a-InGaZnO (In:Ga:Zn = 2:3:1), O atom (neighbours Ga at 1.90 Å (which has 4 O), Zn at 2.03 Å (4 O), Ga at 2.03 Å (5 O), In at 2.19 Å (5 O); 2.37 Å from the defect) at an O vacancy (charge +1; the missing O was bonded to 1 In and 2 Ga; nearest metals Ga at 1.8 Å, In at 2.1 Å, Ga at 2.6 Å, Ga at 3.4 Å and Ga at 3.7 Å); r²SCAN (remark: not checked against measurements; a learned potential made the glass; this form is never the stable one in HSE06); ¹⁷O a$_{iso}$ -88.0 MHz; smallest-magnitude ¹⁷O A-tensor principal component -81.0 MHz; intermediate-magnitude principal value of the ¹⁷O hyperfine tensor -81.0 MHz; largest-magnitude principal value of the ¹⁷O hyperfine tensor -103 MHz
amorphous In-Zn oxide (In:Zn = 1:5), O atom (bonded to 1 In and 3 Zn at 1.97 to 2.13 Å), defect-free, quenched sample 1; LAK on r2SCAN geometries (remark: such values missed their lab check; a learned potential made the glass); ¹⁷O C_Q -2.16 MHz